DFT results

| Formula | Symmetry | Functional | Remark | Debye velocity v_D [km/s] | Maximum sound velocity over all directions [km/s] | Slowest speed of sound in any crystal direction [km/s] | Longitudinal acoustic impedance of the polycrystalline aggregate [MRayl] | Minimum lattice thermal conductivity at 300 K (Cahill model) [W/(m K)] |
|---|---|---|---|---|---|---|---|---|
| orthorhombic Cs1 Pb1 Sb1 | No. 44 | r2SCAN+rVV10 | - | 1.30 | 2.18 | 1.01 | 12.6 | 0.20 |
| orthorhombic As1 Rh1 S1 | No. 31 | r2SCAN | - | 3.92 | 7.02 | 2.81 | 43.1 | 0.98 |
| orthorhombic B3 C1 Nb5 | No. 63 | r2SCAN | metallic, and in good metals electrons carry most of the heat | 4.76 | 8.34 | 3.62 | 58.2 | 1.32 |
| monoclinic As3 Li1 Si6 | No. 9 | r2SCAN | - | 4.14 | 6.91 | 3.14 | 20.6 | 0.90 |
| trigonal Br3 Li2 Na1 | No. 164 | r2SCAN | - | 2.38 | 3.83 | 2.02 | 12.6 | 0.53 |
| BaPtF6 | R-3 | r2SCAN | - | 2.22 | 4.23 | 1.75 | 22.9 | 0.68 |
| tetragonal Ac2 La4 O6 Te3 | No. 139 | PBEsol | - | 2.41 | 4.52 | 1.78 | 29.6 | 0.56 |